Computed values

crystal  space group  system  theory  remark  result
Hf4Ti4C5  R3m, No. 160  -  HISS  doubtful: the average over energy may be far from the value at the Fermi level itself, and can even change the other way  density of states within about 0.4 eV of the Fermi energy 0.309 states/eV per atom
HfNbTi2O8  Pmm2, No. 25  P replacing O (P_O) (site 8 of 8), site fraction 1/16  HISS  -  density of states within about 0.4 eV of the Fermi energy 0.116 states/eV per atom
Mn2FePtNi4Pd4  P1, No. 1  -  HSE12s  -  density of states within about 0.4 eV of the Fermi energy 0.225 states/eV per atom; near-EF spin polarization 3.96 %; maximum atom-resolved spin moment 4.442 μ_B
V7Ni  I4/mmm  Cu substituting for Ni, 1 in 4  r2SCAN meta-GGA  -  density of states within about 0.4 eV of the Fermi energy 1.095 states/eV per atom
Ca2ZnGa4Al3  P-4m2, No. 115  neutral native Ga interstitial (Ga_i), cell size N_atoms = 30  DFT (PBEsol)  -  density of states within about 0.4 eV of the Fermi energy 0.296 states/eV per atom
ordered ZrIrSi0.75Ge0.25  Pm, No. 6  -  DFT (PBEsol)  -  density of states within about 0.4 eV of the Fermi energy 0.536 states/eV per atom; Voigt–Reuss–Hill shear modulus 113.7 GPa; polycrystalline Young's modulus (Hill) 289.7 GPa; maximum phonon frequency at Γ (simulation cell) 399.8 cm-1; excess enthalpy over a mechanical mixture of Pnma ZrIrGe and Pnma ZrIrSi -1.646 meV atom⁻¹; Poisson's ratio (Voigt–Reuss–Hill average) 0.274
Sc5ZrP6  C2/m, No. 12  -  vdW-DF-cx  -  density of states within about 0.4 eV of the Fermi energy 0.202 states/eV per atom
Fe4Co3Ni9  R-3m  Mo substituting for Fe (next to 3 Co and 9 Ni), 25% Mo  r2SCAN-L  -  density of states within about 0.4 eV of the Fermi energy 0.774 states/eV per atom; near-EF spin polarization -37.80 %; net μ_spin per cell 17.24 μ_B; maximum atom-resolved spin moment 3.032 μ_B
ordered PtS0.8Se0.6Te0.6  P1, No. 1  neutral Se-site vacancy (V_Se) (site 1 of 3), cell size N_atoms = 30  rVV10  -  density of states within about 0.4 eV of the Fermi energy 0.332 states/eV per atom
Zr3Co2PtAl3  P-62m, No. 189  Ru replacing Co (Ru_Co), site fraction 1/6  r2SCAN meta-GGA  -  density of states within about 0.4 eV of the Fermi energy 0.556 states/eV per atom
Ca5In  P4/mmm, No. 123  neutral native In interstitial (In_i), cell size N_atoms = 24  DFT (PBEsol)  -  density of states within about 0.4 eV of the Fermi energy 0.985 states/eV per atom
FeIn2Se4  I-4, No. 82  Cu replacing Fe (Cu_Fe), site fraction 1/5  DFT (PBEsol)  -  density of states within about 0.4 eV of the Fermi energy 0.377 states/eV per atom; near-EF spin polarization -71.80 %; net μ_spin per cell 17 μ_B; maximum atom-resolved spin moment 3.252 μ_B